DFT results

Crystal & Symmetry & Case & Method & Remark & Result \\
\hline
K2HgTe2 & C2/m & (001) surface, 8.4 Å film & HSE06 & - & computed minimum vertical band gap 2.643 eV \\
intermetallic FeNiGa$_{2}$ & P4/mmm, no. 123 & - & HSE06 & - & mean density of states in a window of roughly ±0.4 eV centred on E$_{F}$ 0.177 states/eV per atom \\
intermetallic TiV$_{2}$Ru & F$\bar{4}$3m, no. 216 & - & PBEsol & - & second-order elastic constant C$_{44}$ 50.18 GPa; Hill-averaged Poisson ratio 0.360; v$_{L}$ (polycrystal) 6.266 km s⁻¹; transverse sound velocity v$_{t}$ of the polycrystalline aggregate 2.927 km s⁻¹; elastic Debye temperature θ$_{D}$ 411.8 K \\
BaNb4O6 & Cmmm & C substituting for O (4-fold site), 1 in 18 & r2SCAN+D3(BJ) & - & mean density of states in a window of roughly ±0.4 eV centred on E$_{F}$ 0.282 states/eV per atom \\
intermetallic Sc$_{3}$NiZn$_{2}$ & Cmmm, no. 65 & (010) slab, 13.7 Å thick film & HSE06 & doubtful & mean density of states in a window of roughly ±0.2 eV centred on E$_{F}$ 0.472 states/eV per atom \\
titanium copper sulfide (Ti$_{3}$Cu$_{3}$S$_{8}$) & R$\bar{3}$m, no. 166 & - & HSE06 & - & E$_{f}$ -1.02 eV per atom \\
intermetallic Ir$_{4}$CuGa$_{3}$ & I4/mmm, no. 139 & (100) slab, 4.2 Å thick film & r2SCAN & - & average nearest-neighbour interatomic distance 2.590 Å; film thickness (nucleus to nucleus) 2.486 Å; smallest interatomic separation 2.576 Å \\
Ba4O3 & P-43m & - & AM05 & - & K$_{0}$ 40 GPa \\